Calculated properties

HSE06 predicts that a substitutional nitrogen impurity (N_O) in amorphous InGaZnO4 (O site originally coordinated by Ga (1.82 Å) and two In (2.10 and 2.11 Å)) (remark: a learned potential made the glass; not checked against measurements, and a related check on crystals missed; one site in one model) has an O vacancy filling energy relative to ½N2 (q = 0 empty, q = -1 filled, EF at the CBM, negative if exothermic) of 0.81 eV and an O vacancy filling energy relative to ½N2 (q = +2 empty, q = -1 filled, EF at the CBM, negative if exothermic) of 0.54 eV.
r2SCAN+rVV10 predicts that a Mo atom (in ClH3MoO3; bonded to 3 O and Cl, and to 2 O of the surface) of the adsorbed product of the step O-MoCl2(OH)2* + H2O → O-MoCl(OH)3* + HCl (earlier: MoCl5 binds at O-H and loses Cl as HCl, then H2O replaces the grafted group's Cl with OH, releasing HCl (twice)) on silanol-terminated SiO2 (α-cristobalite, (101) face) with 4.9 single ≡Si–OH sites per nm² (θ = 0.61 nm⁻²) (remark: the product may have lower forms) has a smallest bond length d(Mo–O) of 1.81 Å, a largest bond length d(Mo–O) of 1.94 Å, an internuclear distance of the molybdenum-chlorine bond of 2.37 Å, a min. Mo-O bond length (to surface) of 1.96 Å, a d_max(Mo–O_surf) of 2.47 Å and a height relative to the topmost heavy atom of the surface before adsorption of 1.2 Å.